Simulation summary

With r2SCAN meta-GGA, we obtain for an O atom (bonded to 1 In, 1 Ga and 2 Zn; 3.05 Å from the defect) at interstitial H (charge -1; as H on metal; nearest metals Zn at 1.7 Å, In at 1.9 Å, Zn at 2.9 Å, In at 2.9 Å and In at 3.4 Å) in a-InGaZnO$_{4}$ (low density, 5.53 g/cc) (remark: not checked against measurements; a learned potential made the glass; usually not the lowest form at this charge; without the cell's charged background, about 0.2 eV higher per unit of positive charge; with the core hole its sign may differ) an initial-state ΔBE(O 1s) vs. the O mean in the defect-free film of -0.01 eV and an initial-state ΔBE(O 1s) vs. the same atom without the defect of 0.07 eV.